Calculated properties

Compound, Space group, Theory, Result
InGa9Sn2, P4/mmm, r²SCAN, mean Bader charge (In) 0.19 e; mean Bader charge (Ga) -0.04 e; mean Bader charge (Sn) 0.07 e
NiTi2Te4, C2/m, r²SCAN, mean Bader charge (Ni) 0.24 e; mean Bader charge (Ti) 1.43 e; mean Bader charge (Te) -0.78 e
Y2Pt5Cu2Ga, No. 127, r²SCAN, mean Bader charge (Y) 1.85 e; mean Bader charge (Pt) -0.87 e; mean Bader charge (Cu) 0.04 e; mean Bader charge (Ga) 0.60 e
BaNd2FeS5, No. 140, r²SCAN, mean Bader charge (Ba) 1.53 e; mean Bader charge (Nd) 1.92 e; mean Bader charge (Fe) 1.04 e; mean Bader charge (S) -1.28 e
Na4MgU3N8, R-3m, r²SCAN, mean Bader charge (Na) 0.84 e; mean Bader charge (Mg) 1.73 e; mean Bader charge (U) 2.47 e; mean Bader charge (N) -1.57 e
Sc4Rh2ZnGa, No. 166, r²SCAN, mean Bader charge (Sc) 1.53 e; mean Bader charge (Rh) -2.00 e; mean Bader charge (Zn) -0.95 e; mean Bader charge (Ga) -1.17 e
Mg2RhZn, No. 6, r²SCAN, mean Bader charge (Mg) 1.54 e; mean Bader charge (Rh) -2.30 e; mean Bader charge (Zn) -0.79 e
Tl2MnCrF6, No. 139, r²SCAN+U, mean Bader charge (Tl) 0.87 e; mean Bader charge (Mn) 1.66 e; mean Bader charge (Cr) 1.59 e; mean Bader charge (F) -0.83 e
KAgSn2Cl6, No. 1, r²SCAN+rVV10, mean Bader charge (K) 0.87 e; mean Bader charge (Ag) 0.62 e; mean Bader charge (Sn) 1.29 e; mean Bader charge (Cl) -0.68 e
CaAu6In, No. 200, r²SCAN, mean Bader charge (Ca) 1.41 e; mean Bader charge (Au) -0.39 e; mean Bader charge (In) 0.91 e
CsCaTiCl6, No. 5, r²SCAN+U+rVV10, mean Bader charge (Cs) 0.90 e; mean Bader charge (Ca) 1.59 e; mean Bader charge (Ti) 1.94 e; mean Bader charge (Cl) -0.74 e
Nb5Ir4Pt, No. 123, r²SCAN, mean Bader charge (Nb) 1.20 e; mean Bader charge (Ir) -1.22 e; mean Bader charge (Pt) -1.13 e
V5Zn2C3, R-3m, r²SCAN, mean Bader charge (V) 1.27 e; mean Bader charge (Zn) -0.53 e; mean Bader charge (C) -1.76 e
LaO2, No. 2, r²SCAN, mean Bader charge (La) 2.12 e; mean Bader charge (O) -1.06 e
Ag2AuAlF6, No. 12, r²SCAN, mean Bader charge (Ag) 0.75 e; mean Bader charge (Au) 0.62 e; mean Bader charge (Al) 2.64 e; mean Bader charge (F) -0.79 e
Sr2ZnP2, No. 36, r²SCAN+rVV10, mean Bader charge (Sr) 1.41 e; mean Bader charge (Zn) 0.43 e; mean Bader charge (P) -1.63 e
CuRhO3, No. 65, r²SCAN+U, mean Bader charge (Cu) 1.21 e; mean Bader charge (Rh) 1.60 e; mean Bader charge (O) -0.93 e
V6NiGe, No. 200, r²SCAN, mean Bader charge (V) 0.48 e; mean Bader charge (Ni) -1.42 e; mean Bader charge (Ge) -1.43 e
ZrTeS, No. 6, r²SCAN+rVV10, mean Bader charge (Zr) 1.80 e; mean Bader charge (Te) -0.62 e; mean Bader charge (S) -1.18 e
body-centered cubic Au, -, r²SCAN, mean Bader charge (Au) 0.00 e
SrZnPH, No. 129, r²SCAN, mean Bader charge (Sr) 1.49 e; mean Bader charge (Zn) 0.59 e; mean Bader charge (P) -1.33 e; mean Bader charge (H) -0.74 e
Zr6Co2N, No. 14, r²SCAN, mean Bader charge (Zr) 1.06 e; mean Bader charge (Co) -2.23 e; mean Bader charge (N) -1.93 e
RbGaBr4, Pnma, r²SCAN+rVV10, mean Bader charge (Rb) 0.88 e; mean Bader charge (Ga) 1.42 e; mean Bader charge (Br) -0.57 e
Co2RuAl3, No. 123, r²SCAN, mean Bader charge (Co) -1.84 e; mean Bader charge (Ru) -2.32 e; mean Bader charge (Al) 2.00 e